[r2SCAN+rVV10] a single W adatom on Cu(111) under 3% of biaxial tension: distance to the nearest Cu atom (at its lowest site) = 2.49 Å, height above the clean surface's outermost atom (at its lowest site) = 1.92 Å, Bader charge (at its lowest site) = 0.25 e, magnitude of its Hirshfeld spin moment (at its lowest site) = 3.73 μB